Computed values

wolframite-type indium vanadate (space group P2/c, #13), Hf_In center, substituted fraction x = 1/4; r²SCAN; total spin moment per cell: 1 μB; maximum site-projected spin moment: 0.686 μB
CaMg₅La₂ (space group C2/m, #12), La_Ca× center, supercell of 32 atoms; optB88-vdW; average DOS within approximately ±0.4 eV of the Fermi level: 0.810 states/eV per atom
ScAgSe₂ (space group P2₁2₁2₁, #19); HSE; formation enthalpy: -1.28 eV per atom
Mg₅Ta₃N₈ (space group R3̄m, #166), V_Ta× center, supercell of 32 atoms; HSE; average DOS within approximately ±0.4 eV of the Fermi level: 0.181 states/eV per atom
Y₄Ag₂InGa (space group R3̄m, #166); r²SCAN; unit-cell parameter a: 5.171 Å; unit cell dimension c: 25.28 Å; density ρ: 6.433 g cm⁻³; mean nearest-neighbour distance: 3.106 Å; shortest nearest-neighbor distance: 3.057 Å
KRbTiBrCl₅ (space group Imm2, #44); HSE; density ρ: 2.721 g cm⁻³; mean nearest-neighbour distance: 2.630 Å; unit-cell parameter a: 7.134 Å; b lattice parameter: 7.178 Å; unit cell dimension c: 10.24 Å; mean Rb–neighbor distance (12 nearest neighbors): 3.597 Å
Cd₅ZnS₂Te₄ (space group P1, #1); SCAN+rVV10; calculated widest DOS gap near the Fermi level E_F: 0.766 eV; calculated HOMO-LUMO energy gap ΔE_HL: 0.766 eV
KAg2VO4 (space group I-42m), neutral V vacancy, 32-atom cell, from the pure elements; GGA-PBEsol (remark: doubtful); defect formation energy: 12.88 eV
Pd₅Zn₄Al(110) (space group P4/mmm, #123), 4.4 Å thick; r2SCAN+SOC; average DOS within approximately ±0.2 eV of the Fermi level: 0.420 states/eV per atom
AuCu₄(110) (space group I4/mmm, #139), 3.8 Å thick; GGA-PBEsol; surface energy γ: 1.57 J/m² [expt.: Cu0.8Au0.2 (alloy): mean surface energy 1.16 J/m² (1123 K)]
CuAg₃Mo₂Te₈ (space group F222, #22); SG4 (remark: doubtful: it includes the strain energy of another functional's geometry); ΔE_mix vs. P4̄2m Cu₂MoTe₄ and P4̄2m Ag₂MoTe₄: 0.045 meV atom⁻¹
NbMo₃S₈ (space group Cm, #8), 2D slab, layer count 1; rVV10; work function: 6.01 eV
Sn₃TeSe₈ (space group R3̄m, #166), 2D slab, 2L; TM; ionization energy: 5.58 eV
VCo₃(0001) (space group P6₃/mmc, #194), 18.0 Å thick; r²SCAN (remark: doubtful); work function: 4.95 eV
Sr2P (space group Fd-3m); r²SCAN; unit-cell parameter a: 12.65 Å; density ρ: 2.708 g cm⁻³; mean nearest-neighbour distance: 3.017 Å; shortest nearest-neighbor distance: 3.017 Å
YScAs (space group P4/nmm, #129); GGA-PBEsol; formation enthalpy: -1.11 eV per atom
molybdenum mononitride (MoN) (space group P6₃/mmc, #194), Cl_N center, 6.25% Cl doping; r²SCAN; average DOS within approximately ±0.4 eV of the Fermi level: 0.459 states/eV per atom
La₂VAsO₈ (space group I4̄m2, #119); HSE; atomic volume: 15.0 Å3/atom
LaPt₃B (space group P4mm, #99); r²SCAN; unit-cell parameter a: 4.042 Å; unit cell dimension c: 5.135 Å
CsCl-type PdCu, Si_Cu center, 12.5% Si doping; DFT-LDA; average DOS within approximately ±0.4 eV of the Fermi level: 0.320 states/eV per atom
W₃MoC₄(112̄0) (space group P6̄m2, #187), 5.8 Å thick; rev-vdW-DF2 (remark: doubtful: it includes the strain energy of another functional's geometry); surface energy γ: 4.13 J/m²
AlGeS₃ (space group P3̄1m, #162); mBJ; optical transition energy (median): 6.845 eV
Hf₃VC₄ (space group Pm3̄m, #221), Y_Hf center, substituted fraction x = 1/12; r²SCAN; energy of substitution: 2.14 eV
InGa₅PAs₅ (space group Cm, #8); GFN1-xTB (tight binding); polycrystalline transverse sound velocity: 2.375 km/s; θ_D from elastic constants: 274.1 K
Pd4Ni2Ge2Si (space group Amm2), (010) surface, 16.3 Å film; GGA-PBEsol; work function: 4.72 eV
Si8Ge3Sn5 (space group P1), neutral Ge vacancy (next to 1 Si and 3 Sn), 32-atom cell, from the pure elements; HSE (remark: doubtful: it includes the strain energy of another functional's geometry); defect formation energy: 2.29 eV
Zr2Pt2GaSb (space group I-42d); PET-OMAD-S (machine-learned potential); K_0: 143 GPa
Rh₇Pt (space group Fm3̄m, #225), Cu_Pt center, substituted fraction x = 1/4; r²SCAN; unit-cell parameter a: 7.618 Å; average bond length at the dopant site (12 nearest neighbors): 2.680 Å; change in average atomic volume: -0.701 %
ZnCd₅Se₃S₃ (space group Pm, #6); PET-MAD-S 1.6 (machine-learned potential); formation enthalpy: -0.81 eV per atom
TaNbW₂(110) (space group P4/mmm, #123), 4.5 Å thick; r²SCAN (remark: doubtful); average DOS within approximately ±0.2 eV of the Fermi level: 1.353 states/eV per atom
HfZrC(112̄0) (space group P3m1, #156), 8.2 Å thick; HISS (remark: doubtful: it includes the strain energy of another functional's geometry); surface energy γ: 2.55 J/m²
MoWPt₂ (space group C2/m, #12); r²SCAN; atomic volume: 15.2 Å3/atom